DFT results

r²SCAN gives yttrium molybdenum oxide (Y₅Mo₂O₁₂) (C2/m) a ΔHf of -3.32 eV/atom.